Calculated properties

Q: What does HSE06 with spin–orbit coupling give for Bi3O2S3 in I4/mmm?
A: The undoped Seebeck coefficient (a, 300 K) is -466 μV/K, the undoped Seebeck coefficient (a, 600 K) is -243 μV/K and the undoped Seebeck coefficient (a, 900 K) is -165 μV/K.

Task: estimate the DFT-r2SCAN result for Li2PdGa in F-43m.
Answer: electron phonon coupling lambda 0.44, three lowest branches share of lambda 52 %, superconducting temperature 0.46 K, superconducting temperature anisotropic 0.49 K, superconducting temperature by McMillan's formula 0.56 K and superconducting temperature by Allen and Dynes formula 0.57 K

Q: What does DFT-r2SCAN give for rhombohedral GaNb3(PO4)6 in #146?
A: The rms displacement along one axis at 0 K (Ga) is 0.038 Å, the rms displacement along one axis at 0 K (Nb) is 0.032 Å, the rms displacement along one axis at 0 K (P) is 0.040 Å and the rms displacement along one axis at 0 K (O) is 0.062 Å.

Task: estimate the DFT-r2SCAN result for trigonal Er2O2(CN2) in #164 (at 600 K).
Answer: lattice thermal conductivity 4.0 W/(m K), isotopically pure lattice thermal conductivity 4.0 W/(m K), lattice thermal conductivity in 100 nm grains 3.4 W/(m K), lattice thermal diffusivity 1.5 mm²/s, isochoric heat capacity 2.71 MJ/(m³ K) and heat capacity weighted anharmonic linewidth percent of frequency 6.3

Task: estimate the DFT-r2SCAN result for La2SiO5 in P21/c.
Answer: highest phonon frequency 987 cm-1, highest longitudinal phonon frequency at gamma 987 cm-1, mean phonon frequency 373 cm-1, Debye temperature of the mean phonon frequency 715 K, widest phonon gap 223 cm-1 and zero point energy 69.3 meV/atom

Q: What does r2SCAN+rVV10 give for rhombohedral HgGa4As4Se in #160?
A: The highest phonon frequency is 284 cm-1, the highest longitudinal phonon frequency at gamma is 283 cm-1, the mean phonon frequency is 166 cm-1, the Debye temperature of the mean phonon frequency is 319 K, the widest phonon gap is 0 cm-1 and the zero point energy is 30.9 meV/atom.

Task: estimate the DFT-r2SCAN result for Li2VO2(PO4) in Pna21.
Answer: elastic constant (C11) 105 GPa, elastic constant (C12) 24.2 GPa, elastic constant (C13) 48.4 GPa, elastic constant (C22) 158 GPa, elastic constant (C23) 34.2 GPa and elastic constant (C33) 154 GPa

Task: estimate the DFT-r2SCAN result for monoclinic Ag2P2O7 in #15.
Answer: mean phonon frequency (Ag) 142 cm-1, mean phonon frequency (P) 606 cm-1 and mean phonon frequency (O) 500 cm-1